Q: What does r2SCAN on r2SCAN+rVV10 geometries give for one Ar atom in amorphous SiOCN with 11 at.% H (Si40O40N18C10H14 model) (lowest-energy interstitial site of one cell, centre 2.87 Å from the nearest pristine host atom, shortest contact with the host Ar···H 2.86 Å) (remark: not checked against measurements; the glass is a bond-switching model)?
A: The solution energy (relative to the free gas, negative if bound) is -0.05 eV.

Task: estimate the rev-vdW-DF2 on r2SCAN+rVV10 geometries result for one H2O molecule in organosilicate glass (SiCOH) with CH3/Si = 1/3 (Si30C10O55H30 model) (lowest-energy interstitial site of one cell, centre 2.73 Å from the nearest pristine host atom, shortest contact with the host H···O 2.15 Å) (remark: not checked against measurements; the glass is a bond-switching model).
Answer: solution energy (relative to the free gas, negative if bound) -0.50 eV

Task: estimate the r2SCAN+rVV10 result for one N2 molecule in phosphosilicate glass with one P to eight Si (modelled as Si32P4O74) (at one cell's lowest site, centred 3.21 Å from the nearest atom of the undisturbed glass, closest contact N to O 3.08 Å) (remark: not checked against measurements; the glass is a bond-switching model).
Answer: solution energy (relative to the free gas, negative if bound) -0.34 eV and E_sol(with ZPE) − E_sol(without ZPE) 0.02 eV

Task: estimate the r2SCAN meta-GGA result for interstitial O in Pt (Fm-3m) (most stable site, O next to 4 Pt, O taken from O2 gas) (remark: this method missed its lab check on heats of solution; run without spin, though r2SCAN would give the crystal moments).
Answer: solution energy E_sol excluding zero-point energy 1.46 eV and solution energy E_sol including zero-point energy 1.50 eV

Q: What does r2SCAN meta-GGA give for a Si substitutional on Al in RuAl (ruthenium aluminide) (Pm-3m, #221) (remark: not checked against measurements)?
A: The E_sol(Si), μ_Si = E_bulk(Si), μ_Al = E_bulk(Al) is -0.40 eV.

Task: estimate the PBEsol on r2SCAN geometries result for Co in an interstitial position in NbB2 (niobium diboride) (P6/mmm, #191) (remark: not checked against measurements; it pushes an atom of B off its site).
Answer: heat of solution of Co from bulk cobalt 4.52 eV

Q: What does RPBE on r2SCAN geometries give for an Ag substitutional on N in Mo2N (dimolybdenum nitride) (I41/amd, #141) (remark: not checked against measurements; the host's order may not be its lowest; the perfect host can distort, which makes this less sure; the ideal crystal is unstable in this method)?
A: The Ag impurity formation energy, referenced to bulk Ag and N2 is 6.80 eV.

Q: What does RPBE on r2SCAN geometries give for a Li substitutional on Sc in Al3Sc (scandium trialuminide) (Pm-3m, #221) (chemical potentials bounded by the elemental phases or spontaneous vacancy formation, competing compounds not considered) (remark: not checked against measurements)?
A: The dissolution energy of Li from bulk Li (Al-rich) is -0.28 eV and the dissolution energy of Li from bulk Li (Sc-rich) is 1.47 eV.

Task: estimate the r2SCAN meta-GGA result for Ti on Co's site in CoSi2 (Fm-3m) (rich limits set by the pure elements or spontaneous vacancies, ignoring other compounds) (remark: not checked against measurements).
Answer: dissolution energy of Ti from bulk Ti (Co-rich) 2.15 eV and dissolution energy of Ti from bulk Ti (Si-rich) 0.92 eV

Q: What does r2SCAN+rVV10 on rescaled r2SCAN geometries give for F in an interstitial position in TiSi2 (titanium disilicide) (Fddd, #70) (minimum-energy position, for HF decomposing to dissolved F and free H2) (remark: not checked against measurements)?
A: The solution energy E_sol excluding zero-point energy is 2.60 eV and the E_sol incl. r2SCAN ZPE is 2.54 eV.

Q: What does RPBE on r2SCAN geometries give for Sn in an interstitial position in Ti5Si3 (pentatitanium trisilicide) (P63/mcm, #193) (remark: not checked against measurements; it pushes an atom of Si off its site)?
A: The heat of solution of Sn from bulk tin is 1.06 eV.

Q: What does PBEsol on r2SCAN geometries give for Ga interstitial in a-Si3N4 (net charge +1, Fermi energy at midgap, cell average over ground-state sites) (remark: not checked against measurements; a learned potential made the glass; the guest binds to a flaw of the glass in some cells; the glass settled further in some cells)?
A: The formation energy with μ_Ga = E(bulk Ga) is 0.86 eV and the formation energy with μ_Ga set to the energy of an isolated Ga atom is -2.20 eV.